* amorphous arsenic-tellurium-sulfur (5 at.% As, 45 at.% Te and 50 at.% S): r2SCAN+rVV10 (remark: a learned potential made the glass) mass per unit volume 4.207 g cm⁻³, Young's modulus (Y) 15.9 GPa, average atomic coordination 2.15, average bond length d<sub>avg</sub> 2.466 angstrom, ΔE<sub>form</sub> 0.114 eV per atom
* amorphous iron-cobalt-phosphorus (52 at.% Fe, 24 at.% Co and 24 at.% P): r2SCAN meta-GGA (remark: a learned potential made the glass) mass per unit volume 7.317 g cm⁻³, average atomic coordination 12.0, average bond length d<sub>avg</sub> 2.533 angstrom, ΔE<sub>form</sub> -0.163 eV per atom